Calculated properties

r²SCAN+rVV10 predicts that WCl5* on β-Ga2O3(010) fluorinated with 2.9 on-top and 8.7 bridging F per nm² (not dissociated, surface concentration 0.73E14 cm-2) (remark: the surface is metastable, as it has a lower form; at best metastable, as a reacted form is lower in r2SCAN+rVV10; a bond of the surface opens) has a shortest bond length between an Cl atom of the adsorbate and an Ga atom of the surface of 2.25 Å, a shortest bond length between an W atom of the adsorbate and an O atom of the surface of 1.78 Å and a largest-magnitude change in W-Cl bond length on adsorption (signed) of 0.382 Å.